DFT results

Task: estimate the PBE result for W.
Answer: C44 144.4 GPa, Poisson's ratio from the Hill-averaged bulk and shear moduli 0.290, polycrystalline longitudinal sound velocity 5.153 km s⁻¹, transverse elastic wave velocity in the polycrystal 2.802 km s⁻¹ and Debye temperature from elastic constants 368.4 K
Measurements on W (Im-3m) find a C44 of 151 GPa (bcc, single crystal, 298 K), a Poisson's ratio of 0.28 (bulk), a longitudinal speed of sound of 5200 m/s (typical value), a transverse speed of sound of 2887 m/s, or 2.887 km/s (293 K, annealed) and a Debye temperature of 400 K (bcc).

Task: estimate the PET-MAD-S 1.6 (machine-learned potential) result for Au2In in Amm2 (-3% biaxial strain in the (001) plane).
Answer: mean atomic volume 19.6 A^3/atom

Q: What does revPBE give for ordered Zr₀.₂₅Hf₀.₇₅N in Cmmm, #65?
A: The density of states within about 0.2 eV of the Fermi energy is 0.297 states/eV per atom.

Q: What does PBE+D3(BJ) give for ordered W₀.₅Mo₀.₅STe in P6̄m2, #187 (-0.5% [0001] uniaxial strain) (remark: without LO-TO splitting)?
A: The highest phonon wavenumber at q = 0 (without LO–TO splitting) is 432 1/cm.

Q: What does PBEsol give for CoCd in P6̄m2, #187?
A: The density of states within about 0.2 eV of the Fermi energy is 1.263 states/eV per atom, the average Fermi velocity is 2.423 10⁵ m/s, the spin polarisation near the Fermi level is -73.64 % and the highest spin moment of any atom is 1.533 μ_B.

Task: estimate the rev-vdW-DF2 result for ordered W₀.₅Mo₀.₅S₂ in P6̄m2, #187 (+1% (0001) biaxial strain).
Answer: mean atomic volume 18.4 A^3/atom

Q: What does HSE06@PBE give for Ga₅AlN₆ in P3m1, #156 ((101̄0)-plane biaxial strain: -3.6%, cell clamped out of plane)?
A: The calculated Eg is 3.73 eV.

Q: What does GFN1-xTB (tight binding) give for In2PAs in P3m1?
A: The C44 is 15.04 GPa, the Poisson's ratio from the Hill-averaged bulk and shear moduli is 0.353, the Vickers hardness HV from an empirical formula is 2.972 GPa, the polycrystalline longitudinal sound velocity is 4.118 km s⁻¹, the transverse elastic wave velocity in the polycrystal is 1.962 km s⁻¹ and the Debye temperature from elastic constants is 218.4 K.

Q: What does PBE give for ordered GaSb₀.₇₅As₀.₂₅ in Cm, #8?
A: The formation energy is -0.17 eV/atom.

Q: What does PET-OMat-S (machine-learned potential) give for HfPdAl in F4̄3m, #216 (keeping the HfAuAl lattice)?
A: The shear modulus (VRH average) is 13.49 GPa, the E_VRH is 38.83 GPa, the C11 is 130.9 GPa, the C12 is 94.21 GPa, the C44 is 10.96 GPa and the Poisson's ratio from the Hill-averaged bulk and shear moduli is 0.439.

Task: estimate the PBEsol result for CoNiCu₂ in Pmmm, #47.
Answer: formation energy 0.13 eV/atom

Q: What does LAK give for ordered PbSn₀.₅Ge₀.₅ in P4̄m2, #115?
A: The density of states within about 0.2 eV of the Fermi energy is 0.205 states/eV per atom and the average Fermi velocity is 6.335 10⁵ m/s.

Q: What does LAK give for SnPb₂S₃ in Immm, #71 (+3% (001) biaxial strain)?
A: The E(ε) − E(0) is 14.52 meV atom⁻¹ and the average in-plane normal stress (+ tensile, − compressive) is 2.738 GPa.

Task: estimate the WC result for In₂AlN₃ in Imm2, #44.
Answer: calculated smallest valence-to-conduction band gap at the same k-point 0.534 eV

Task: estimate the LAK result for Pb₂CaTa₃O₉ in P4/mmm, #123.
Answer: density of states within about 0.4 eV of the Fermi energy 0.362 states/eV per atom

Q: What does PW91 give for TaC in P6₃/mmc, #194 (at p = 3 GPa) (remark: doubtful: it includes the strain energy of another functional's geometry)?
A: The enthalpy difference with respect to the B1 phase is 194.2 meV atom⁻¹.

Q: What does r2SCAN give for Hf3Cu4Ge2 in P-62m?
A: The mean atomic volume is 15.3 A^3/atom.

Task: estimate the PBEsol result for cubic perovskite BaMoO₃.
Answer: density of states within about 0.4 eV of the Fermi energy 0.384 states/eV per atom

Task: estimate the SevenNet-0+D3(BJ) (machine-learned potential) result for Mg₂ZrSiO₆ in R3, #146.
Answer: mean atomic volume 10.1 A^3/atom

Q: What does PBE give for ordered In₀.₇₅Al₀.₂₅As in Cm, #8 (+1% [100] uniaxial strain)?
A: The mean atomic volume is 28.0 A^3/atom.

Q: What does r2SCAN give for CuSn₄ in Ccce, #68 (-1.5% (010) biaxial strain)?
A: The mean atomic volume is 23.6 A^3/atom.

Task: estimate the PBEsol result for NbWO₄ in Cmmm, #65 (uniaxial strain ∥ [100]: -2.4%, transverse dimensions constant) (remark: doubtful: the average over energy may be far from the value at the Fermi level itself, and can even change the other way).
Answer: density of states within about 0.2 eV of the Fermi energy 0.456 states/eV per atom

Task: estimate the LDA (VWN) result for half-Heusler LuPtBi.
Answer: density of states within about 0.2 eV of the Fermi energy 0.089 states/eV per atom

Q: What does LDA give for PbGe₂WO₈ in Cmm2, #35?
A: The density of states within about 0.4 eV of the Fermi energy is 0.221 states/eV per atom.

Q: What does PBE give for FePd₂PtNi₄ in P4mm, #99 (+1.5% [001] uniaxial strain)?
A: The length of lattice vector a is 3.728 Å, the c is 7.420 Å, the density ρ is 11.25 g cm⁻³, the average nearest-neighbor distance is 2.551 Å, the smallest first-neighbour distance of platinum is 2.589 Å and the maximum first-shell bond length around platinum is 2.790 Å.

Task: estimate the r2SCAN result for a sheet of ZrVS4.
Answer: electron work function 6.27 eV

Q: What does LDA give for B2 TiRu in Pm-3m?
A: The density of states within about 0.2 eV of the Fermi energy is 0.266 states/eV per atom and the average Fermi velocity is 7.029 10⁵ m/s.

Task: estimate the PBEsol result for ordered CsCuCl₁.₅Br₁.₅ in Cm, #8 (+0.8% [010] uniaxial strain).
Answer: maximum first-shell bond length around chlorine 2.513 Å

Task: estimate the vdW-DF-C09 result for Cu₂PdH₂ in I4/mmm, #139.
Answer: mean atomic volume 8.6 A^3/atom

Q: What does PBE+U give for TmMnO3 in P63cm?
A: The mean atomic volume is 12.4 A^3/atom.

Task: estimate the LDA result for FeCoPtNi in Pmmm, #47 (+2% [010] uniaxial strain).
Answer: mean atomic volume 11.6 A^3/atom

Task: estimate the PET-OMAD-S (machine-learned potential) result for ordered Hg₀.₅Zn₀.₅Se₀.₂₅Te₀.₇₅ in R3m, #160 (remark: without LO-TO splitting).
Answer: highest phonon wavenumber at q = 0 (without LO–TO splitting) 186 1/cm